Formula	System	Theory	Remark	Oxygen–iridium bond length [angstrom]	Surface–adsorbate O–C bond length [angstrom]	Surface–adsorbate O–Al bond length [angstrom]
Ir(111)-(2×2) with 0.25 ML of O in fcc sites	surface O atom (bonded to Ir, and to C and Al of the adsorbate; 0.9 Å above the adsorbate-free surface's top heavy atom) beside reacted AlEt3 (split into C4H10Al (on Ir and O) and C2H5 (on O)), coverage 0.98 per nm²	r²SCAN+rVV10	other products may be lower	2.15	1.43	1.79